* Nb9Pd25Ge2 [C2], dopants on mutually distant sites: optB88-vdW density of states within about 0.4 eV of the Fermi level 0.613 states/eV per atom
* La2CuZnSi2 [P-6m2], neutral Va(Si) (next to 3 Zn), 24 atoms per supercell: TM density of states within about 0.4 eV of the Fermi level 0.759 states/eV per atom